Simulation summary

At the r2SCAN+rVV10 level, CsGeIBr₂ in P4/mmm shows a centroid of the occupied I 5p PDOS (E_VBM = 0) of -2.93 eV, a number of electrons in occupied 4p states per Br atom of 5.4 and a centroid of the occupied Br 4p PDOS (E_VBM = 0) of -3.31 eV.

At the r2SCAN+rVV10 level, the rubidium barium dysprosium bromide RbBaDyBr₆ in P-31c shows a centroid of the occupied Br 4p PDOS (E_VBM = 0) of -1.01 eV.

At the r2SCAN+rVV10 level, the cesium bismuth zinc bromide CsBiZn₂Br₈ in R-3 shows a centroid of the occupied Zn 3d PDOS (E_VBM = 0) of -5.81 eV, a number of electrons in occupied 4p states per Br atom of 5.5 and a centroid of the occupied Br 4p PDOS (E_VBM = 0) of -1.73 eV.

According to r2SCAN+rVV10, the rubidium yttrium titanium selenide Rb₃Y₃TiSe₈ in R-3m has a centroid of the occupied Se 4p PDOS (E_VBM = 0) of -1.82 eV.

At the r2SCAN+rVV10 level, RbSrAsS₄ in P2₁/m shows a centroid of the occupied S 3p PDOS (E_VBM = 0) of -1.63 eV.

At the r2SCAN+U level, the potassium lithium uranium chloride KLi₂UCl₆ in C2/c shows a centroid of the occupied Cl 3p PDOS (E_VBM = 0) of -4.02 eV.

At the r2SCAN meta-GGA level, LiAc2HS3 in Immm shows a centroid of the occupied S 3p PDOS (E_VBM = 0) of -2.35 eV.

At the r2SCAN+rVV10 level, the potassium sodium thallium chloride K₃NaTl₂Cl₆ in C2/m shows a centroid of the occupied Cl 3p PDOS (E_VBM = 0) of -1.59 eV.